When CHNH* → CH* + NH* on the Al/Cu-terminated η2-CuAl(001) surface, indexed with b < c < a is calculated with harmonic transition-state theory on RPBE//rev-vdW-DF2, the decadic logarithm of the forward rate coefficient in s⁻¹ at 200 °C is -4.2, the decadic logarithm of the forward rate coefficient in s⁻¹ at 300 °C is -1.1, the decadic logarithm of the forward rate coefficient in s⁻¹ at 400 °C is 1.1 and the log10 of the reverse reaction rate per site in s⁻¹ at unit coverages and 300 °C is -0.1.
We ran r2SCAN ΔSCF on HSE06 geometries on an O atom (bonded to 2 Si at 1.66 Å with an angle of 157°; 1.4 Å from the defect's centre; 0.3 Å into the Si0.75Ge0.25 from the Si0.75Ge0.25/SiO2 interface at the channel's upper face) at a Si vacancy (charge -2; 1.7 Å into the Si0.75Ge0.25 from the Si0.75Ge0.25/SiO2 interface at the channel's upper face) in a stack of HfO2/SiO2 on Si0.75Ge0.25(001) strained to Si (remark: atoms' shifts narrowly missed their lab check; one small model of the interface; the alloy is an ordered stand-in; atoms move off their sites) and found that its O 1s core-level shift relative to the same atom in the defect-free structure is -0.87 eV.